DFT results

Formula  Symmetry  System  Method  Remark  Substitutional energy [eV]
Ti<sub>4</sub>ZnInN<sub>2</sub>  No. 187  boron substituting for nitrogen, 1 in 8  r²SCAN  -  2.7
Mg2CdHgSe4  I-42m  Bi substituting for Hg, 1 in 4  PBEsol  -  1.3
Hf<sub>6</sub>PdAs<sub>2</sub>  No. 157  yttrium substituting for hafnium (4-fold site), 1 in 18  r²SCAN  -  0.6
In<sub>6</sub>NP<sub>4</sub>As  No. 146  sulfur substituting for phosphorus (site 2 of 2), 1 in 8  HSE06  doubtful: it includes the strain energy of another functional's geometry  0.0
Ba<sub>2</sub>Cu<sub>4</sub>GeSb<sub>3</sub>  No. 21  lead substituting for antimony (4-fold site), 1 in 9  HSE06  -  0.8
Nb4MoCN4  P3m1  vanadium-for-Nb substitution (site 2 of 4), on 1 of 16 sublattice sites  TM  doubtful: it includes the strain energy of another functional's geometry  0.3
PdSe<sub>6</sub>Br<sub>2</sub>  No. 2  sulfur substituting for bromine, 1 in 6  HSE06+D3(BJ)  doubtful: it includes the strain energy of another functional's geometry  1.2
Sr<sub>3</sub>SbBr<sub>3</sub>  No. 221  tin substituting for antimony, 1 in 4  r²SCAN  -  2.4
WTi<sub>2</sub>VC<sub>4</sub>  No. 166  zirconium substituting for tungsten, 1 in 4  MACE-MPA-0 (machine-learned potential)  -  -1.2
Cu2ZnSnS4  I-42m  Mn substituting for Cu, 1 in 8  HSE06  doubtful: it includes the strain energy of another functional's geometry  -0.1
MgAl<sub>6</sub>HfN<sub>8</sub>  No. 12  indium substituting for aluminum (site 1 of 3), 1 in 12  BEEF-vdW  -  4.6
WTiO<sub>4</sub>  No. 26  fluorine substituting for oxygen (next to 2 W), 1 in 16  MS-PBEl  doubtful: it includes the strain energy of another functional's geometry  1.4
Hf<sub>4</sub>InSn  No. 124  niobium substituting for hafnium, 1 in 16  r²SCAN  -  0.4
Ba<sub>2</sub>CdPoO<sub>6</sub>  No. 225  arsenic substituting for polonium, 1 in 4  r²SCAN  -  -0.6
wurtzite MgTe  P63mc  Y substituting for Mg, 1 in 24  LDA  doubtful: it includes the strain energy of another functional's geometry  0.8
Bi<sub>2</sub>Si<sub>3</sub>O<sub>9</sub>  No. 176  sodium substituting for bismuth, 1 in 4  MACE-MPA-0 (machine-learned potential)  -  2.2